Crystal  Space group  Case  Functional  Remark  Result
indium gallium zinc oxide  R3m, rhombohedral  iron on the zinc site, modeled as ordered, net defect charge +1 e, 2S = 5, defects at 1 × 10²⁶ m⁻³, scattering by free carriers omitted  PBEsol (partly with r2SCAN force constants) + T-matrix and Boltzmann transport  the same calculation in r2SCAN missed its lab check on dopants that give free carriers; the defect's scattering is probably a little low; leaves out scattering by the defect's spin or reorientation; the real, disordered material conducts heat much less well  mean phonon-defect scattering rate from the force-constant change alone (0.5 THz) 0.0023 ns⁻¹; mean phonon-defect scattering rate from the force-constant change alone (1.5 THz) 0.40 ns⁻¹
zincblende GeSi  F-43m, cubic  iron on the silicon site, modeled as ordered, net defect charge -2 e, 2S = 4, defects at 1 × 10²⁶ m⁻³, scattering by free carriers omitted  PBEsol (partly with r2SCAN force constants) + T-matrix and Boltzmann transport  the same calculation in r2SCAN missed its lab check on dopants that give free carriers; leaves out scattering by the defect's spin or reorientation; the real, disordered material conducts heat much less well; sensitive to a small gap between the defect's levels  mean phonon-defect scattering rate from the force-constant change alone (0.5 THz) 0.049 ns⁻¹; mean phonon-defect scattering rate from the force-constant change alone (1 THz) 0.96 ns⁻¹; mean phonon-defect scattering rate from the force-constant change alone (1.5 THz) 10 ns⁻¹; mean phonon-defect scattering rate from the force-constant change alone (2 THz) 110 ns⁻¹; mean phonon-defect scattering rate from the force-constant change alone (3 THz) 84 ns⁻¹; mean phonon-defect scattering rate from the force-constant change alone (4 THz) 77 ns⁻¹
alpha-gallium nitride  -  nickel on the gallium site, defect conc. 1E20/cm3, q = -1, 2 unpaired e⁻, excl. free-carrier scattering  HSE06 (partly with r2SCAN force constants) + T-matrix and Boltzmann transport  the same calculation in r2SCAN missed its lab check on dopants that give free carriers; the defect's scattering is probably a little low; leaves out scattering by the defect's spin or reorientation; from a small supercell, whose images affect the defect strongly  mean phonon-defect scattering rate from the force-constant change alone (1 THz) 0.24 ns⁻¹; mean phonon-defect scattering rate from the force-constant change alone (1.5 THz) 1.4 ns⁻¹; mean phonon-defect scattering rate from the force-constant change alone (2 THz) 5.6 ns⁻¹; mean phonon-defect scattering rate from the force-constant change alone (3 THz) 56 ns⁻¹; mean phonon-defect scattering rate from the force-constant change alone (4 THz) 65 ns⁻¹; mean phonon-defect scattering rate from the force-constant change alone (6 THz) 34 ns⁻¹
B4 zinc oxide  -  iron interstitial, defect conc. 1E20/cm3, q = +2, 4 unpaired e⁻, excl. free-carrier scattering  HSE06 (partly with r2SCAN force constants) + T-matrix and Boltzmann transport  the same calculation in r2SCAN missed its lab check on dopants that give free carriers; the defect's scattering is probably a little low; leaves out scattering by the defect's spin or reorientation; the longest shear waves are probably too slow  mean phonon-defect scattering rate from the force-constant change alone (0.5 THz) 0.063 ns⁻¹; mean phonon-defect scattering rate from the force-constant change alone (1 THz) 1.3 ns⁻¹
C  Fd-3m  Ca on C's site, neutral, 1e20 defects/cm³  HSE06 (partly with r2SCAN force constants) + T-matrix and Boltzmann transport  the same calculation in r2SCAN missed its lab check; rough, as its electronic state depends on the k-points  mean phonon-defect scattering rate from the force-constant change alone (4 THz) 0.89 ns⁻¹; mean phonon-defect scattering rate from the force-constant change alone (6 THz) 5.7 ns⁻¹; mean phonon-defect scattering rate from the force-constant change alone (8 THz) 29 ns⁻¹; mean phonon-defect scattering rate from the force-constant change alone (12 THz) 210 ns⁻¹; mean phonon-defect scattering rate from the force-constant change alone (16 THz) 200 ns⁻¹; mean phonon-defect scattering rate from the force-constant change alone (24 THz) 140 ns⁻¹